Calculations on ScZrAg4Ga2 (space group P-6m2, #187) with DFT-r2SCAN yield an electrical resistivity at 300 K of 32.9 μΩ cm.
In the lab, Hf2InC (P63/mmc) shows a resistivity of 19 μΩ cm (300 K). Calculations on Hf2InC (space group R-3m, #166) with DFT-PBEsol yield an electrical resistivity at 300 K of 12.3 μΩ cm.
With DFT-r2SCAN, we obtain for Nb3Ta2Mo4 (space group P-3m1, #164) an electrical resistivity at 300 K of 9.0 μΩ cm.
With DFT-PBEsol, we obtain for Hf3ZrIn2C2 (space group P3m1, #156) an electrical resistivity at 300 K of 12.8 μΩ cm.
Calculations on WC-type MoP with DFT-r2SCAN yield an electrical resistivity at 300 K of 11.1 μΩ cm.
Calculations on TiMoGe4 (space group C2/m, #12) (fixed VMoGe4 cell) with DFT-r2SCAN yield an electrical resistivity at 300 K of 15.0 μΩ cm.
Calculations on Zr2AgIn (space group Cmmm) with DFT-r2SCAN yield an electrical resistivity at 300 K of 24.8 μΩ cm.
With DFT-PBEsol, we obtain for ZnCo3Al2 (space group P4/mmm) (on the lattice of MgCo3Al2) an electrical resistivity at 300 K of 6.1 μΩ cm.
Calculations on ZrNi2Sn (space group P6_3/mmc, #194) with DFT-r2SCAN yield an electrical resistivity at 300 K of 34.7 μΩ cm.
With DFT-r2SCAN, we obtain for Hf2WSi6 (space group C222, #21) an electrical resistivity at 300 K of 17.8 μΩ cm.
With DFT-PBEsol, we obtain for TiTaAlN (space group P-6m2, #187) an electrical resistivity at 300 K of 22.7 μΩ cm.
Calculations on Nb3Cu (space group Cmmm) with DFT-r2SCAN yield an electrical resistivity at 300 K of 21.0 μΩ cm.
With DFT-r2SCAN, we obtain for W5Cu (space group P4/mmm, #123) an electrical resistivity at 300 K of 26.8 μΩ cm.
Calculations on Zr4AuSnC2 (space group P-6m2, #187) with DFT-r2SCAN yield an electrical resistivity at 300 K of 57.1 μΩ cm.
With DFT-r2SCAN, we obtain for TiNbGeC (space group P-3m1, #164) an electrical resistivity at 300 K of 21.2 μΩ cm.
With DFT-PBEsol, we obtain for TiPdP (space group P-62m) an electrical resistivity at 300 K of 120.2 μΩ cm.
Calculations on Hf4InGaN2 (space group P-6m2) with DFT-r2SCAN yield an electrical resistivity at 300 K of 27.8 μΩ cm.
Calculations on Zr2MgAl (space group Cmmm, #65) with DFT-PBEsol yield an electrical resistivity at 300 K of 26.9 μΩ cm.
Calculations on ReGe (space group P2_13, #198) (fixed ReSi cell) with DFT-r2SCAN yield an electrical resistivity at 300 K of 59.5 μΩ cm.
With DFT-PBEsol, we obtain for Au2AgZn4 (space group R-3m, #166) an electrical resistivity at 300 K of 8.8 μΩ cm.
With DFT-r2SCAN, we obtain for VMo5Ge2 (space group P-4m2, #115) (fixed TiMo5Ge2 cell) an electrical resistivity at 300 K of 23.9 μΩ cm.
With DFT-r2SCAN, we obtain for Zn4RhNi (space group I4/mmm, #139) an electrical resistivity at 300 K of 8.4 μΩ cm.
With DFT-r2SCAN, we obtain for Rh5Ru (space group P4/mmm, #123) an electrical resistivity at 300 K of 7.8 μΩ cm.
Calculations on Ta2Mo3VC3 (space group P3m1, #156) with DFT-PBEsol yield an electrical resistivity at 300 K of 25.8 μΩ cm.
With DFT-r2SCAN, we obtain for Ti4InSiC2 (space group P-6m2) an electrical resistivity at 300 K of 22.5 μΩ cm.
Calculations on Cu3In (space group Pm-3m, #221) with DFT-PBEsol yield an electrical resistivity at 300 K of 5.0 μΩ cm.
Calculations on MgSc3Ir2 (space group P4/mmm, #123) with DFT-PBEsol yield an electrical resistivity at 300 K of 17.8 μΩ cm.
With DFT-r2SCAN, we obtain for TiIrPt (space group P63/mmc) an electrical resistivity at 300 K of 40.3 μΩ cm.
With DFT-r2SCAN, we obtain for ordered Zr0.5Ti0.5N (space group Pmmn, #59) an electrical resistivity at 300 K of 26.9 μΩ cm.
With DFT-PBEsol, we obtain for Be5Cu (space group F-43m, #216) an electrical resistivity at 300 K of 7.7 μΩ cm.
With DFT-r2SCAN, we obtain for Hf2C (space group R-3m, #166) an electrical resistivity at 300 K of 35.9 μΩ cm.
Calculations on SrAgCuSi2 (space group I-4m2) with DFT-r2SCAN yield an electrical resistivity at 300 K of 11.8 μΩ cm.